First-principles data

r²SCAN run on a-InGaZnO4, O vacancy holding one H (charge 0; as H on metal; the missing O was bonded to 1 In, 1 Ga and 1 Zn; nearest metals In at 1.9 Å, Zn at 2.0 Å, Ga at 2.3 Å, In at 2.8 Å and In at 3.5 Å) (remark: not checked against measurements; a learned potential made the glass; it may ionize in a larger cell; this form is never the stable one in HSE06) finished: second-moment width √M2 of the full In, Ga and H ESR hyperfine envelope = 341.7 mT, overall ESR hyperfine broadening from In, Ga and H nuclei (standard deviation σ, single dominant nucleus excluded) = 71.8 mT, spin-density participation ratio normalised to a cell of about 170 atoms = 0.064
BEEF-vdW on rescaled rev-vdW-DF2 geometries run on B in place of one Co atom in the top plane of the ferromagnetic Co(0001) surface (remark: the same calculation in rev-vdW-DF2 missed its lab check on pure metals) finished: B_Co defect formation energy with chemical potentials from gas-phase BH3 minus 3/2 H2 for B and the ferromagnetic elemental solid for Co = -0.36 eV, ΔE_seg (this site minus the equivalent site at 4.0 Å depth) = -0.56 eV